Compound  System  Method  Remark  N-H bond distance, charge state +2 [angstrom]  Harmonic N-H stretch frequency at charge +2 [cm-1]  Anharmonic N-H stretch wavenumber, charge state +2 [cm-1]  Harmonic N-D bond-stretching wavenumber, charge state q = +2 [cm-1]  ν_anh(N-D), charge +2 [cm-1]
O on N's site with added H near the interface of Al2O3 on GaN(0001)  at a depth of 4.1 Å in GaN, measured from interface 1 between its Ga face (0001) and Al2O3  DFT (r2SCAN)  one site in one model; the passivant doesn't stay bonded at the defect; its depth differs with its charge; this method missed its lab check  1.011  3545  3399  2590  2511